DFT results

compound  space group  method  magnetization M [μ_B/atom]
Ir3 Ni1 Si2  P21/m  r2SCAN  0.00